r2SCAN gives V_O near the a-SiO₂/a-InGaZnO₄ interface (1.2 Å into the amorphous InGaZnO4 from interface 2, at a site bonded to 3 In) (remark: one site in one model; one charge is only metastable; the glass itself may hold the carrier; includes a wider rearrangement of the stack; not converged with the cell's size; a lower structure may be missing; the same calculation in HSE06 missed its lab check) a (+2/+1) charge transition level above the a-InGaZnO₄ VBM of 1.67 eV. detailed balance with unit sticking on RPBE//rev-vdW-DF2 gives Al(CH₃)ClF on Al-terminated gamma-TiAl(110) (remark: the same calculation in rev-vdW-DF2 missed its lab check on binding energies) a lg(k_des/s⁻¹) at T = 200 °C of 6.3, a lg(k_des/s⁻¹) at T = 300 °C of 8.2 and a lg(k_des/s⁻¹) at T = 400 °C of 9.5. HSE06 predicts that a C dangling bond with three Si neighbors and an added F atom near the polar 4H-SiC/SiO₂ interface (1.0 Å into the 4H-SiC from interface 2, the C face, (000-1), of 4H-SiC against SiO2) (remark: one site in one model; the site was built around H, so may be tight; a lower structure may be missing; not checked against measurements) has a binding energy (positive if bound) relative to interstitial F 7.3 Å into the 4H-SiC (Fermi level at the VBM of 4H-SiC) of 3.53 eV, a binding energy (positive if bound) relative to interstitial F 7.3 Å into the 4H-SiC (Fermi level at mid-gap of 4H-SiC) of 4.16 eV and a binding energy (positive if bound) relative to interstitial F 7.3 Å into the 4H-SiC (Fermi level at the CBM of 4H-SiC) of 1.22 eV. r2SCAN-D4//ωB97X-D3(BJ) gives the gas-phase dissociative electron attachment e⁻ + WO2Me → W(O)Me⁻ + O (remark: not checked against measurements) a reaction threshold energy from thermochemistry at 0 K of 6.54 eV. ωB97M-V without VV10//ωB97X-D3(BJ) gives gaseous Co(C2Me2)(CO)(NO) (name: (2-butyne)(carbonyl)(nitrosyl)cobalt) (remark: not checked against measurements; spin-contaminated) an isotropic static electronic polarizability of 16.6 Å3. ωB97M-V/SMD//B3LYP-D4 with 12 explicit outer waters predicts that C₃H₁₀N₂(aq) (singlet; ligand, in any protonation state: 1,3-diaminopropane) has an avg. total IAO charge on outer H₂O of -0.24 e. LAK ΔSCF on r2SCAN geometries predicts that a Ga atom (with a share of the trapped electrons; neighbours O at 1.88, 1.92 and 1.93 Å; nearest metal Ga at 2.57 Å; 1.58 Å from the defect) at an O vacancy (charge 0; the missing O was bonded to 3 Ga; nearest metals Ga at 1.6 Å, Ga at 1.7 Å, Ga at 2.4 Å, Ga at 2.8 Å and Zn at 3.1 Å) in Ga-Zn-O in the amorphous phase (Ga:Zn at. ratio 2:1) (remark: not checked against measurements; a learned potential made the glass; includes a lasting rearrangement of the glass) has a XPS chemical shift ΔE_b of the Ga 2p level relative to its mean in the defect-free film of -1.22 eV. rev-vdW-DF2 gives an adatom of H on the Se face on free-standing monolayer MoSSe (Janus 2H) a lowest-energy charge state for a mid-gap Fermi level of 0.00 e. CCSD(T)//ωB97X-D3(BJ) predicts that the gas-phase DEA process e⁻ + In(SH) → In + SH⁻ (remark: not checked against measurements) has a reaction threshold energy from thermochemistry at 0 K of 0.94 eV. r2SCAN predicts that an O atom (bonded to 2 In and 2 Zn; 3.35 Å from the defect) at interstitial H (charge -1; as a hydroxyl; nearest metals Zn at 2.4 Å, In at 2.5 Å, Zn at 2.6 Å, In at 2.6 Å and Zn at 2.8 Å) in In-Zn-O in the amorphous phase (In:Zn at. ratio 1:3) (remark: not checked against measurements; a learned potential made the glass; metals trap two of the electrons, and in HSE06 such forms are almost never as stable as charge +1; includes a lasting rearrangement of the glass; without the cell's charged background, about 0.2 eV higher per unit of positive charge; with the core hole its sign may differ) has an initial-state chemical shift of the O 1s binding energy from its mean in the defect-free film of 0.04 eV and a defect-induced initial-state shift in the O 1s binding energy of the same atom of 0.04 eV. PBEsol (partly with r2SCAN force constants) + T-matrix and Boltzmann transport gives the point defect Mo_Ga in wurtzite GaN (space group P6₃mc) (charge +1, 2 unpaired electrons, no free-carrier scattering, 1e20 defects/cm³, averaged over directions) (remark: the same calculation in r2SCAN missed its lab check on dopants that give free carriers; the defect's scattering is probably a little low; leaves out scattering by the defect's spin or reorientation; from a small supercell, whose images affect the defect strongly) a lattice contribution to thermal conductivity at 300 K including boundary scattering with L_b = 20 nm of 16.8 W/m-K, a lattice contribution to thermal conductivity at 300 K including boundary scattering with L_b = 100 nm of 38.3 W/m-K and a lattice contribution to thermal conductivity at 300 K including boundary scattering with L_b = 1000 nm of 74.9 W/m-K. HSE06 (partly with r2SCAN force constants) + T-matrix and Boltzmann transport gives the point defect Sc_Hf in monoclinic HfO₂ (space group P2₁/c) (charge -1, no free-carrier scattering, 1e20 defects/cm³, averaged over directions) (remark: the same calculation in r2SCAN missed its lab check on dopants that give free carriers; the defect's scattering is probably a little low; the host's anharmonic force constants fit less well than usual) a κ_lat(200 K) of 19.3 W/m-K, a κ_lat(400 K) of 9.08 W/m-K and a κ_lat(600 K) of 6.15 W/m-K. rev-vdW-DF2 gives substitutional O on one Al site 4.0 Å below the Al-terminated Al₃Ta(110) surface (O relaxes off the site) a vertical offset of O above the highest atoms of the clean substrate of -2.82 Å, a displacement Δr of O from its nominal lattice site of 1.63 Å, an O–Al nearest-neighbour distance of 1.96 Å, an O–Ta nearest-neighbour distance of 2.01 Å, a q_Bader(O) of -1.42 e and a max. host atom displacement of 0.36 Å. HSE06 predicts that wurtzite-structure GaN containing 12.5 at.% beryllium and 12.5 at.% hafnium relative to total cations (stress-free, one quasi-random Ga36Be6Hf6N48 cell, single domain) (remark: the same calculation in r2SCAN+rVV10 missed its lab check) has a d33 piezoelectric coefficient of 9.2 pm/V, a d31 piezoelectric coefficient of -3.6 pm/V, a d15 piezoelectric coefficient of -2.2 pm/V and a d33,f of a substrate-clamped film along the c axis of 6.21 pm/V. LAK on r2SCAN geometries gives an O atom (neighbours Zn at 1.97 Å (which has 4 O), Zn at 2.04 Å (4 O), In at 2.11 Å (5 O), Zn at 2.18 Å (4 O); H at 2.18 Å; 2.18 Å from the defect) at interstitial H (charge 0; as H on metal; nearest metals Zn at 1.6 Å, Zn at 1.8 Å, In at 2.7 Å, Zn at 2.9 Å and Zn at 2.9 Å) in amorphous In-Zn oxide (In:Zn = 1:5) (remark: a learned potential made the glass; the structure isn't a minimum in HSE06; this form is never the stable one in HSE06) a ¹⁷O Fermi contact term of -52.0 MHz, a ¹⁷O HFC tensor principal value of least magnitude of -29.0 MHz, an intermediate-magnitude principal value of the ¹⁷O hyperfine tensor of -29.0 MHz and a ¹⁷O hyperfine principal value (largest in magnitude) of -96.0 MHz. PBEsol predicts that Rh_4 cluster adsorbed on Cu(100) (unreacted with the surface) (remark: the same calculation in r2SCAN+rVV10 missed its lab check; a larger cell may hold a lower, longer shape) has an energy of the heaped or upright form less the flat-lying form of 2.08 eV. PBEsol gives a rutile (100) TiO₂/GeO₂ SL (3 and 3 cation planes in turn, stress-free, space group P2/m, the ideal rutile cell's axes, single domain at 0 K and fixed strain) (remark: the same calculation in r2SCAN+rVV10 missed its lab check; undoped rutile TiO2 comes out much too soft) a relative permittivity perpendicular to the layers, evaluated between ±1 MV/cm of 30.2, an out-of-plane ΔP at E = 1 MV/cm of 2.58 μC/cm2 and a dielectric energy density under a field of 1 MV/cm applied normal to the layers of 1.29 J/cm³. RPBE//r2SCAN+rVV10 predicts that the reaction OMe* + H* → MeOH (ligand's removal by adsorbed hydrogen; following MeOH → OMe* + H*) on unpassivated Mo(110) surface (1.12 nm² cell) (remark: not checked against measurements) has a forward activation energy of 1.69 eV, a backward barrier from the adsorbed products of 0.28 eV and an overall kinetic barrier for reaction and desorption (largest cumulative climb between any state and a later one) of 1.69 eV. RPBE ΔSCF on r2SCAN+rVV10 geometries predicts that an O atom (bonded to O, and to Ru of the surface; one of 2 alike) of intact adsorbed O2 on bare, unpassivated (110) RuAl (coverage 1.00 per nm²) (remark: not checked against measurements; at best metastable, as a reacted form is lower) has a XPS chemical shift of O 1s vs. O bonded to 2 H in H₂O(g) (adsorbate-free surface work function added) of -4.36 eV. r2SCAN predicts that an O atom (neighbours Ga at 1.82 Å (which has 4 O), Ga at 1.86 Å (4 O), Zn at 2.02 Å (4 O); 2.41 Å from the defect) at an O vacancy (charge +2; the missing O was bonded to 3 Ga and 1 Zn; nearest metals Ga at 2.1 Å, Zn at 2.3 Å, Ga at 2.4 Å, Ga at 2.4 Å and Ga at 3.1 Å) in a-InGaZnO₄ at a low density of 5.53 g/cm³ (remark: such values missed their lab check; a learned potential made the glass) has a C_Q (e²qQ/h) of ¹⁷O of 5.57 MHz and a quadrupolar asymmetry parameter η_Q of 0.58. r2SCAN+rVV10 predicts that the reaction Sn* + 4 F* + TMEDA(g) → Sn vacancy + SnF4(TMEDA)(g) (TMEDA = tetramethylethylenediamine) at a top Sn atom (originally bonded to 6 F) on SnF₄(001) (1.65 nm² cell) (remark: not checked against measurements) has an overall energy of reaction per atom etched of 1.85 eV. r2SCAN+rVV10 gives a Si atom (in SiH; bonded to H, and to 3 Ir of the surface) of reacted SiH3 (split into SiH (on Ir) and 2 × H (on Ir)) on uncovered (111) face of iridium (coverage 0.98 per nm²) (remark: other products may be lower) a bond distance R(Si–H) of 1.48 Å, a minimum adsorbate–substrate bond length d(Si–Ir) of 2.28 Å, a Si-Ir bond length to surface (max) of 2.33 Å and a vertical position with respect to the top non-H surface atom prior to adsorption of 1.7 Å. r2SCAN predicts that an extra Cu atom in amorphous GeS2 (charge +1, mean over cells) (remark: a learned potential made the glass) has an atoms-in-molecules charge of Cu at the migration TS of 0.60 e, a total magnetisation at the diffusion saddle point of 0 Bohr magnetons, a closest-atom distance from Cu in the transition-state configuration for migration of 2.23 Å and an elastic strain energy of the glass network at the migration transition state of 0.33 eV. RPBE//rev-vdW-DF2 predicts that the reaction CH3O* → HCHO* + H* on Co/Si-terminated CoSi(100) has an intrinsic activation energy of the surface step, from the adsorbed reactant of 0.80 eV.